First-principles data

* slab model of the monoclinic Hf0.5Zr0.5O2 (110) surface (P21/c, free-standing, 8 cation layers), alternating Hf and Zr planes, 3 O per surface per 38 Å² cell replaced by 2 F each: r2SCAN+rVV10 (remark: not checked against measurements) percentage change from bulk in the separation of cation layers 1 and 2 (labelled from the surface whose vacuum level is higher) 6.5 %, percentage change from bulk in the separation of cation layers 2 and 3 (labelled from the surface whose vacuum level is higher) -0.4 %, percentage change from bulk in the separation of cation layers 3 and 4 (labelled from the surface whose vacuum level is higher) 1.0 %, percentage change from bulk in the separation of cation layers 4 and 5 (labelled from the surface whose vacuum level is higher) -0.2 %, percentage change from bulk in the separation of cation layers 5 and 6 (labelled from the surface whose vacuum level is higher) 0.4 %, percentage change from bulk in the separation of cation layers 6 and 7 (labelled from the surface whose vacuum level is higher) 0.2 %
* slab model of the monoclinic ZrO2 (001) surface (P21/c, free-standing, 6 cation layers), with 1 adsorbed NH3 per face in a 27 Å² surface unit cell: r2SCAN+rVV10 (remark: not checked against measurements) cation interlayer relaxation Δd_1,2 vs. bulk (counted from the surface inward, top and bottom averaged) 0.5 %, cation interlayer relaxation Δd_2,3 vs. bulk (counted from the surface inward, top and bottom averaged) 0.3 %, cation interlayer relaxation Δd_3,4 vs. bulk (counted from the surface inward, top and bottom averaged) 0.4 %